We ran HSE06 on r²SCAN+rVV10 geometries on cation-anion co-doped ZrO2 (Gd on 3.12% of metal sites, F on 1.56% of anion sites) in the antipolar orthorhombic Pbca phase (zero external stress, random alloy modelled by one Zr31GdO63F SQS) (remark: not checked against measurements; 4f levels left out) and found that its calculated band gap (counting any defect levels) is 5.46 eV.
When an OH adsorbate layer on Si-terminated IrSi(011), indexed with b < a < c (A = 1.57 nm²) is calculated with RPBE//rev-vdW-DF2 (remark: not checked against measurements; the surface itself rearranges; at best metastable in rev-vdW-DF2; may be far too high, as forms that rebuild the surface were set aside; the thin slab's top layer has slid), the mean formation energy per adsorbate (15.9 per nm², against H2O(g) and H2(g)) is 0.03 eV.